Computed values

At the rev-vdW-DF2//r²SCAN+rVV10 level, the reaction H* + H* → H2(g) (recombinative desorption) at two top atoms that face each other across a trough (Ge-H and Ge-H) on (110) face of silicon capped with hydrogen atoms (A = 1.25 nm² per surface cell) (remark: not checked against measurements) shows a reaction energy with products at infinite separation of 1.59 eV, a reaction energy to the adsorbed products, before desorption of 1.57 eV and an energy of desorption of the gaseous product of 0.03 eV. According to rev-vdW-DF2, the dissociation of adsorbed CH3CH2I into adsorbed C2H5 and I on O-precovered Mo(110) (10.7 O atoms per nm²) (in-plane cell area 1.12 nm²) (remark: not checked against measurements; the layer has a lower arrangement that the search missed) has an energy of reaction with all species adsorbed separately of -1.36 eV. According to r²SCAN+rVV10, the reaction Si-O + HCl → Si-Cl + H-O of one molecule with one Si-O bond in glassy Al2SiO5 (at a typical Si–O–Si linkage of 144°, breaking bond 1.61 Å, target Si bonded to 4 O, leaving O to 2 Si) (remark: this method missed its lab check on reaction energies; a learned potential made the glass; other bonds change too; the search is unsure in glasses with a metal; includes a lasting rearrangement of the glass) has an E(product) − E(empty glass) − E(free molecule) of 1.97 eV. At the r²SCAN+rVV10 level, the reaction BCl2* + H* → BCl* + HCl(g) (elimination from an adsorbed fragment; the group's Cl leaves with the other site's H, and its B atom bonds to that site) at neighbouring atoms of two dimers in one row (Ge-BCl2 and Ge-H) on Ge(001)-(2×1):H surface, apart from the reacting sites (A = 2.56 nm² per surface cell) (remark: not checked against measurements) shows a reaction energy with products at infinite separation of 2.25 eV, a reaction energy to the adsorbed products, before desorption of 2.03 eV and an energy of desorption of the gaseous product of 0.22 eV.